With DFT-PBEsol, we obtain for InGaN<sub>2</sub> (space group P-4m2, #115) ((001)-plane biaxial strain: +0.5%) a ΔE vs. the undeformed cell of 0.356 meV atom⁻¹ and a mean in-plane stress σ<sub>∥</sub> (positive = tensile) of 0.917 GPa.
Calculations on stannite-type Cu<sub>2</sub>HgSnSe<sub>4</sub> (+1.5% [001]/[110] shear strain) with DFT-PBE yield a ΔE vs. the undeformed cell of 0.519 meV atom⁻¹ and a σ<sub>shear</sub> of 0.426 GPa.